DFT results

formula	symmetry	case	method	volume [Å³/atom]
Zr₃VC₄	#221	-	SevenNet-0 (machine-learned potential)	12.3
Pd₄SiGe₃	#6	under an applied pressure of 20 GPa	LDA	13.8